We ran PBEsol on rescaled r²SCAN geometries on a free-standing 0.69 nm thick (111) film of AuAl2 (Fm-3m) (6 atomic layers, both faces Al-terminated and cut 0.87 Å above the next Au layer) and found that its density of states at the Fermi level is 0.645 states/(eV atom). When adsorbed cyclo[CH(SiH₃)CHCHCHCH] on the Si-terminated Mo₅Si₃(110) surface is calculated with rev-vdW-DF2 (remark: some starts fell apart, so it may be short-lived), the shortest bond from adsorbate Si to surface Mo is 2.47 Å, the shortest bond from adsorbate H to surface Si is 1.82 Å, the shortest bond from adsorbate H to surface Mo is 1.82 Å, the shortest bond from adsorbate C to surface Si is 1.96 Å, the longest Si-H bond length within the adsorbate is 1.90 Å and the Si-C bond length within the adsorbate is 1.94 Å.